First-principles data

crystal  space group  system  theory  remark  net magnetic moment μ [μB/atom]
TaMn₂Al  Fm3̄m  -  DFT (LDA)  -  0.5
(100) Rb₂NiCl₅ surface  I4mm  17.6 Å thin film  r2SCAN+rVV10  -  0.1
(101̄0) IrNi₅ surface  P6̄2m  15.0 Å thin film  DFT (LDA)  -  0.6
(101) Cu₂ZrF₈ surface  I422  14.1 Å thin film  r2SCAN+D3(BJ)-ATM  -  0.2
CaCoO₂  Cmmm  -  DFT-PBEsol  -  0.5
Sc3Ti3FeBi2  P-62m  -  DFT-PBEsol  -  0.2
(112̄0) CoCuAl₃ surface  R3m  5.5 Å thin film  DFT-PBEsol  -  0.3
Fe5Pt3PdNi  P4mm  (110) surface, 3.8 Å film  DFT-r2SCAN  -  1.9
(100) Pt₂Ni₅ surface  C2/m  11.9 Å thin film  DFT-PBEsol  -  0.6
Co₁₁Pb₄Si  Pm3̄m  -  DFT-PBEsol  -  0.8
CuCrSnSe₄  Imma  -  DFT (LDA)  -  0.4
CaMnRuSi2  I-4m2  (100) surface, 4.0 Å film  DFT-r2SCAN  -  0.8
EuZn₂SiGe  Cmcm  -  DFT-HSE06  -  1.4
CuNb2O6  P-1  (100) surface, 14.6 Å film  DFT-r2SCAN  not the ground state  0.1
EuTl3  Pm-3m  -  DFT (LDA)  -  1.8
CrPd3Au  C2/c  -  DFT-HSE06  not the ground state  0.8
Ni₅Si  -  (010) thin film, roughly 11 Å in thickness, outermost Ni sites occupied by Pt  DFT-r2SCAN  -  0.3
PbMn2Br6  C2/m  sheet, 1 layer  HISS  -  1.1
(010) fergusonite TbTaO₄ surface  -  10.9 Å thin film  DFT-PBEsol  -  1.0
(001) Pb₂RuBiO₆ surface  P2₁/c  12.5 Å thin film  DFT-r2SCAN  not the ground state  0.3
ZrMnGe  -  (001) thin film, film thickness ~14 Å, plane indexed on the ordered lattice  SOGGA  -  0.4
Ba2CuP2O8  C2/m  (001) surface, 19.8 Å film  vdW-DF-cx  not the ground state  0.0
CaCu3Si4O12  Im-3  -  PBEsol+U  -  0.1
NaCoF₃  Pnma  -  HISS  not the ground state  0.6
CsRb₂CrF₆  Fm3̄m  -  PBEsol+SOC  -  0.3
RhMn₃Te₈  R3̄m  free-standing 2D crystal, 1-layer slab  DFT-PBEsol  -  0.7
WMnFeAl  F-43m  (110) surface, 10.3 Å film  DFT (LDA)  -  0.2
(010) V₂Ti₂O₇ surface  P1̄  15.0 Å thin film  r2SCAN+rVV10  -  0.4
Mn2AlSi  I4/mmm  (100) surface, 5.6 Å film  AM05  -  1.4
FeGa2Se4  I-42m  -  TM  -  0.6
Fe₂Ge  -  (101̄0) thin film, ca. 11 Å thick  HSE12s  -  2.0
(101̄0) Mg₂Eu surface  P6₃/mmc  10.8 Å thin film  DFT-PBEsol  -  2.5